rev-vdW-DF2 predicts that Au4Ge4Bi3Sb (P3m1) has a mean density of states in a window of roughly ±0.4 eV centred on EF of 0.462 states/eV per atom.
hybrid DFT (HSE06) predicts that Ca2AuAs (Fm-3m) has a theoretical minimum direct band gap of 0.371 eV.
rev-vdW-DF2 predicts that TiNbAl (P6_3/mmc) (remark: doubtful: it includes the strain energy of another functional's geometry) has a formation energy from the elements of -0.33 eV atom⁻¹.
hybrid DFT (HSE06) predicts that InAl4As2Sb3 (Cm) (-1% uniaxial strain along [010]) has a first-shell In bond distance (max.) of 2.792 Å and an average strain perpendicular to the loading direction of 0.251 %.